[rev-vdW-DF2] MoO2(C2H5)F adsorbate on Mo(110) (remark: some starts fell apart, so it may be short-lived): shortest Mo_ads–Mo_surf distance = 2.54 Å, smallest bond length between C of the adsorbate and Mo of the surface = 2.59 Å, smallest bond length between H of the adsorbate and Mo of the surface = 2.07 Å, smallest bond length between O of the adsorbate and Mo of the surface = 2.09 Å, molybdenum–carbon bond length in the adsorbate = 2.16 Å, carbon–hydrogen bond length in the adsorbate = 1.16 Å
[HSE06 on r2SCAN geometries] amorphous oxide with a metal composition of In:Ga:Zn = 2:1:3, Zn atom (bonded to 5 O; 3.42 Å from the defect) at an O vacancy holding one H (charge -1; as H on metal; the missing O was bonded to 1 In, 1 Ga and 2 Zn; nearest metals In at 1.9 Å, Ga at 1.9 Å, Zn at 2.4 Å, Zn at 2.4 Å and Zn at 3.4 Å) (remark: such values missed their lab check; a learned potential made the glass; it may ionize in a larger cell; metals trap two of the electrons, and in HSE06 such forms are almost never as stable as charge +1): ⁶⁷Zn NQCC (C_Q) = -23.4 MHz
[GGA-PBEsol] perovskite-phase SrTiO3 with Hf occupying 1 of the Ti sites in 4 formula units, (001) epilayer on SrMoO3 with no strain relaxation, space group P1, pseudocubic axes chosen so that a ≤ b (remark: the same calculation in r2SCAN+rVV10 missed its lab check; for one orientation of the dopants; the cell is polar, so this may be a frozen ferroelectric's response; r2SCAN+rVV10 missed a lab check of how strain shifts anatase's soft mode; omits the quantum motion that keeps real SrTiO3 non-polar): frequency of the soft mode polarized along a = 154 cm-1, frequency of the b-polarised soft phonon = 35 cm-1, soft phonon frequency for polarization along c = 230 cm-1, soft-mode dielectric strength normalised to the sum over all polar phonons (E ∥ a) = 0.15, Δε_soft/ε_ion along b = 0.11, Δε_soft/ε_ion along c = 0.29
[optB88-vdW//rev-vdW-DF2] TaI2* + H* → TaI* + HI* on Al-terminated Al3Ta(110) (remark: this method puts whole depositions too far uphill): energy of reaction with all species adsorbed separately = 1.92 eV
[B2GP-PLYP-D3(BJ)//ωB97X-D3(BJ)] the gas-phase dissociation CFBr2I → CBr2I + F (remark: not checked against measurements): BDE at 0 K = 4.26 eV
[scalar-relativistic PBE0] an isolated pair of neutral Cd and Cs atoms, lowest electronic state found, classical scattering by the repulsive part of the potential, by centre-of-mass energy (remark: not checked against measurements): MTCS at 100 eV = 5.71 Å², MTCS at 300 eV = 3.65 Å², MTCS at 1000 eV = 2.08 Å², MTCS at 3000 eV = 1.12 Å²
[PBE0-D3(BJ)//ωB97X-D3(BJ)] gas-phase dissociative electron attachment e⁻ + CNMe → CH2NC + H⁻, parent molecule: methyl isocyanide (remark: not checked against measurements): thermodynamic threshold energy at 0 K = 3.27 eV
[optB88-vdW//rev-vdW-DF2] O3 adsorbate on Ni(111) (remark: the same calculation in rev-vdW-DF2 missed its lab check; a stray imaginary mode, so a lower structure may lie near; some starts fell apart, so it may be short-lived): binding energy to the surface (negative if bound) = -3.07 eV, formation energy relative to H2O(g) and H2(g) = 5.45 eV
[LC-ωPBE-D3(BJ)/SMD//B3LYP-D4] the aqueous cleavage of the Si-O bond of Si(OH)F2-OSiH3 (a cluster model of SiO2) by F⁻, 2 further explicit waters, etchant at 1 mol/L, associative path (remark: this method missed its lab check): Gibbs free energy of association of the separated reactants into the reactant complex at 25 °C = -5.5 kJ mol⁻¹, ΔG‡(TS1) vs. separated reactants (Si–F formation, 25 °C) = 9.2 kJ mol⁻¹, Gibbs free energy of the first intermediate (adduct) relative to the separated reactants at 25 °C = -22.1 kJ mol⁻¹, Gibbs energy ΔG of the 2nd intermediate (addition complex) relative to the infinitely separated reactants at 25 °C = 11.1 kJ mol⁻¹, ΔG(separated reactants → TS3, 25 °C) for Si–O cleavage coupled with 2 H transfers = 47.8 kJ mol⁻¹, G(product complex) − G(separated reactants) at 25 °C = -19.0 kJ mol⁻¹
[rev-vdW-DF2] the transition state for diffusion of N into the Cu(111) surface, 2.0 N atoms/nm², between its most stable site up to 2.15 Å deep and that 2.15 to 4.3 Å deep: maximum displacement of the host atoms = 0.30 Å, host-lattice strain energy = 1.13 eV
[r2SCAN-D4//ωB97X-D3(BJ)] gas-phase dissociative electron attachment e⁻ + Sb(OEt)3 → Sb(OEt)2 + OEt⁻ (remark: not checked against measurements): thermodynamic threshold energy at 0 K = 1.54 eV
[DD-r2SCAN] wurtzite aluminum nitride (space group No. 186), interstitial H atom (H_i), total magnetic moment 1 μB for q = 0 and 0 μB for q = -1 (remark: one charge is never the lowest (negative U); such barriers missed their lab check, and real ones can be far lower): Eb,n (classical, CC diagram, q = 0 before capture) = 0.85 eV, activation barrier for capture of an electron at charge 0, Marcus model = 0.99 eV, classical barrier for hole capture at charge state -1 (configuration-coordinate diagram) = 0.89 eV, hole capture barrier from Marcus theory (initial charge state -1) = 0.38 eV